Calculated properties

## monoclinic HfO₂, Ta interstitial defect, charge -2, spin 1/2, about C1 symmetry, nucleus: Hf with 7 O at 2.03 to 2.24 Å, 5.23 Å from the atom with the most spin
hybrid DFT (HSE06) results
remark: hardly checked against measurements for such a metal; this charge is never the stable one; the orbital term is left out, and may be large; the isotropic part lacks core polarization
¹⁷⁷Hf A-tensor eigenvalue of smallest magnitude: 21.7 MHz
intermediate-magnitude principal value of the ¹⁷⁷Hf hyperfine tensor: 22.4 MHz
¹⁷⁷Hf principal hyperfine coupling constant (largest in magnitude): 26.3 MHz